First-principles data

hydroxylated α-Al2O3(0001), with 15.3 bridging OH per nm², band of the bend of OH bonded to two Al (2 modes per cell) at the reacting site after the step O-H* + SiH2Cl2 → O-SiH2Cl* + HCl, 1.4 nm² cell by rev-vdW-DF2 (remark: such values missed their lab check in r2SCAN+rVV10; the product may have lower forms; less sure, as it couples to atoms that were held) => ω_harm (intensity-weighted mean) 838 cm-1
OH-terminated amorphous SiO2 (4.1 OH nm⁻²), band of the torsion of OH bonded to Si (mixed with the symmetric N-C stretch of CH3 bonded to N; the higher in wavenumber of 2 such; one mode per cell) at the reacting site after the step O-H* + SiMe2(NMe2)2 → O-SiMe(NMe2)2* + CH4, 1.5 nm² supercell by r2SCAN+rVV10 (remark: such values missed their lab check in r2SCAN+rVV10; one small patch, and a learned potential made the glass; the product may have lower forms) => harmonic wavenumber 906 cm-1